formula & symmetry & system & method & remark & result \\
\hline
TiIr & P4/mmm & -1.6% uniaxial strain along [001] & DFT (PBEsol) & doubtful & E$_{strain}$ 3.512 meV atom⁻¹ \\
orthorhombic CuAu$_5$In$_2$ & Pmm2 & (010) plane strained biaxially by +1% & DFT (PBEsol) & - & E$_{strain}$ 1.243 meV atom⁻¹; mean in-plane stress (negative in compression) 0.864 GPa \\
tetragonal Ga$_3$Al$_2$As$_5$ & I-4m2 & (001) plane strained biaxially by +1% & PET-MAD-S 1.6 (machine-learned potential) & - & E$_{strain}$ 1.476 meV atom⁻¹; mean in-plane stress (negative in compression) 1.025 GPa \\
K2NiF4-type dicalcium germanate & I4/mmm & +0.5% [110] uniaxial strain & DFT (PBEsol) & - & E$_{strain}$ 0.189 meV atom⁻¹; stress along the uniaxial loading direction (positive for tension) 1.041 GPa \\
trigonal BiAs$_2$Te$_3$ & P-3m1 & applied [1-100]–[0001] shear of +3.6% & SCAN+rVV10 & - & E$_{strain}$ 4.590 meV atom⁻¹; τ 1.442 GPa \\
hexagonal CaRh$_3$Ge$_2$ & P6/mmm & -3% [0001] uniaxial strain & HISS & doubtful & E$_{strain}$ 9.867 meV atom⁻¹ \\
post-perovskite magnesium metasilicate & - & +2.4% [100] uniaxial strain & r²SCAN+D3(BJ) & - & E$_{strain}$ 8.294 meV atom⁻¹; stress along the uniaxial loading direction (positive for tension) 13.99 GPa \\
tetragonal WTiO$_4$ & I4$_1$md & (001) plane strained biaxially by +0.8% & PET-MAD-S 1.6 (machine-learned potential) & - & E$_{strain}$ 1.588 meV atom⁻¹; mean in-plane stress (negative in compression) 2.982 GPa \\
tetragonal Mg$_4$CuGa & I422 & +2.4% biaxial strain in (110), no Poisson relaxation & vdW-DF-cx & doubtful & E$_{strain}$ 8.153 meV atom⁻¹ \\
tetragonal RuBi$_4$Br$_2$ & I4/m & (110) plane strained biaxially by +2% & PET-OMat-S+D3(BJ) (machine-learned potential) & doubtful: the cells may differ in a second way, such as a distortion that only some of them made, so their differences needn't come from the stated change & E$_{strain}$ -0.472 meV atom⁻¹; mean in-plane stress (negative in compression) -0.111 GPa \\
rhombohedral GaCoF$_6$ & R-3 & +1.5% [0001] uniaxial strain & CHGNet 0.3.0 (machine-learned potential) & - & E$_{strain}$ 0.345 meV atom⁻¹; stress along the uniaxial loading direction (positive for tension) 0.619 GPa \\
triclinic MnCoPd$_2$Ni$_8$ & P-1 & (001) plane strained biaxially by +2.4% & PET-OMat-S (machine-learned potential) & - & E$_{strain}$ 13.00 meV atom⁻¹; mean in-plane stress (negative in compression) 7.108 GPa \\
orthorhombic ScCoZn & Imma & (100) plane strained biaxially by -1% & SevenNet-0 (machine-learned potential) & - & E$_{strain}$ 1.317 meV atom⁻¹; mean in-plane stress (negative in compression) -1.428 GPa \\
monoclinic Cu$_4$HfZrSe$_6$ & Pm & +1.6% [010] uniaxial strain & rev-vdW-DF2 & - & E$_{strain}$ 1.718 meV atom⁻¹; stress along the uniaxial loading direction (positive for tension) 1.612 GPa \\
tetragonal Rb$_3$TcO$_4$ & I-42m & +2% [100] uniaxial strain & MACE-MPA-0 (machine-learned potential) & - & E$_{strain}$ 1.142 meV atom⁻¹; stress along the uniaxial loading direction (positive for tension) 0.802 GPa \\
cubic CaCu$_4$In & F-43m & (110) plane strained biaxially by +3% & PET-OMat-S (machine-learned potential) & - & E$_{strain}$ 11.94 meV atom⁻¹; mean in-plane stress (negative in compression) 3.788 GPa \\